Li2NbAsO6 (space group R-3)
functional: GGA-PBE
harmonic average of the effective mass of holes over crystal directions: 2.190 m₀
Hill-averaged shear modulus GH: 117.1 GPa
VRH Young's modulus: 281.2 GPa
elastic constant C11: 305.2 GPa
elastic constant C12: 57.75 GPa

hexagonal tungsten(VI) oxide (space group P6/mmm, No. 191), under 6 GPa pressure
functional: GGA-PBEsol
remark: doubtful
harmonic average of the effective mass of holes over crystal directions: 1.821 m₀

GaBP2 (space group P-6m2)
functional: rVV10
remark: doubtful
harmonic average of the effective mass of holes over crystal directions: 0.636 m₀

YSc2GaN4 (space group Cm)
functional: GGA-PBE
harmonic average of the effective mass of holes over crystal directions: 0.650 m₀

orthorhombic ZnMgF4 (space group Cmmm, No. 65)
functional: GGA-PBE
remark: doubtful
harmonic average of the effective mass of holes over crystal directions: 2.268 m₀

monoclinic Cs2Ge2Br3I3 (space group Cm, No. 8), biaxial ε∥ = -2.4%, (001) plane
functional: GLLB-SC
harmonic average of the effective mass of holes over crystal directions: 0.065 m₀

tetragonal TaScSr2O6 (space group P4/mmm, No. 123)
functional: GGA-PBE
remark: doubtful
harmonic average of the effective mass of holes over crystal directions: 1.570 m₀

HgI2, sheet
functional: GGA-PBEsol
remark: doubtful
harmonic average of the effective mass of holes over crystal directions: 0.796 m₀

InAlO3 (space group P63/mmc), +1% biaxial strain in the (10-10) plane
functional: r²SCAN
remark: doubtful
harmonic average of the effective mass of holes over crystal directions: 1.504 m₀

defect chalcopyrite CdIn2Te4 (space group I-4)
functional: GGA-PBEsol
harmonic average of the effective mass of holes over crystal directions: 0.166 m₀

orthorhombic sodium germanate (space group Cmc2_1, No. 36), biaxial ε∥ = -3%, (001) plane
functional: GGA-PBEsol
remark: doubtful
harmonic average of the effective mass of holes over crystal directions: 3.485 m₀

orthorhombic SnZn2CdSe2Te2 (space group Cmm2, No. 35)
functional: r²SCAN
harmonic average of the effective mass of holes over crystal directions: 0.623 m₀